Compound  System  Method  Remark  Result
1 ML H(fcc)/Ru(0001)  N atom (in NH; bonded to H, and to 3 Ru of the surface) of reacted atomic N (turned into NH (with H from the slab, on Ru)), surface coverage 0.99 nm⁻²  r²SCAN ΔSCF on r²SCAN+rVV10 geometries  other products may be lower  EB(N 1s) (EF = 0, calibrated to one experimental line) 397.44 eV
β-Si3N4 (0001) facet functionalized with NH2 at 6.0/nm² and NH at 6.0/nm²  surface N atom (bonded to 2 Si, and to Al of the adsorbate; 1.5 Å below the adsorbate-free surface's top heavy atom) beside the adsorbed product of the step N-H* + AlMe2Cl → N-AlMeCl* + CH4, surface coverage 0.67 nm⁻²  PBEsol ΔSCF on r²SCAN+rVV10 geometries  its lab check passed, but had no case like this; the product may have lower forms  N 1s core-electron binding energy (CEBE) from the adsorbate-free substrate's vacuum level on a scale anchored to one measured line 400.12 eV; N 1s core-level shift with respect to the substrate line -0.43 eV
OH-terminated α-cristobalite SiO2(101) bearing 4.9 single Si–OH groups per square nanometer  N atom (in a molecule with no bond to the surface; bonded to 2 C and Hf; one of 4 alike) of intact adsorbed Hf(NEtMe)4, surface coverage 0.61 nm⁻²  HSE06 ΔSCF on r²SCAN+rVV10 geometries  its lab check passed, but had no case like this; at best metastable, as a reacted form is lower  N 1s core-electron binding energy (CEBE) from the adsorbate-free substrate's vacuum level on a scale anchored to one measured line 403.00 eV
HfO2 (amorphous, 6.7 surface OH per nm²)  N atom (in C6H18HfN3; bonded to 2 C and Hf, and to Hf of the surface) of the adsorbed product of the step O-H* + Hf(NMe2)4 → O-Hf(NMe2)3* + HNMe2, surface coverage 0.84 nm⁻²  r²SCAN ΔSCF on r²SCAN+rVV10 geometries  its lab check passed, but had no case like this; one small patch, and a learned potential made the glass; the product may have lower forms  N 1s core-electron binding energy (CEBE) from the adsorbate-free substrate's vacuum level on a scale anchored to one measured line 402.36 eV
pristine TiN(100)  surface N atom (bonded to 5 Ti, and to Mo of the adsorbate; level with the adsorbate-free surface's top heavy atom) beside the adsorbed product of the step MoF6 → MoF5* + F*, surface coverage 0.86 nm⁻²  RPBE ΔSCF on r²SCAN+rVV10 geometries  its lab check passed, but had no case like this; the program warned about the relaxation's electronic state; may be in another magnetic state; the product may have lower forms  EB(N 1s) (EF = 0, calibrated to one experimental line) 396.99 eV; N 1s core-level shift with respect to the substrate line -0.23 eV
AlN(10-10), with one NH2 on each top Al and one H on each top N  surface N atom (bonded to 2 H and Al, and to Hf of the adsorbate; donating an H bond to N; 0.1 Å above the adsorbate-free surface's top heavy atom) beside the adsorbed product of the step N-H* + Hf(NEtMe)4 → N-Hf(NEtMe)3* + HNEtMe, coverage 1.08 per nm²  r²SCAN ΔSCF on r²SCAN+rVV10 geometries  its lab check passed, but had no case like this; the product may have lower forms  N 1s core-electron binding energy (CEBE) from the adsorbate-free substrate's vacuum level on a scale anchored to one measured line 402.25 eV; N 1s core-level shift with respect to the substrate line 1.38 eV; initial-state part of BE(N 1s) − BE(substrate N 1s) 0.54 eV; final-state contribution to the N 1s core-level shift relative to the substrate peak 0.84 eV
bare Si(100), with buckled dimers (p(2×2))  N atom (bonded to 2 C and Ti, and to Si of the surface; one of 2 alike) of intact adsorbed Ti(NMe2)4, coverage 0.85 per nm²  HSE06 ΔSCF on r²SCAN+rVV10 geometries  its lab check passed, but had no case like this; partly dissociated, with a bond stretched by over 18%  N 1s core-electron binding energy (CEBE) from the adsorbate-free substrate's vacuum level on a scale anchored to one measured line 404.32 eV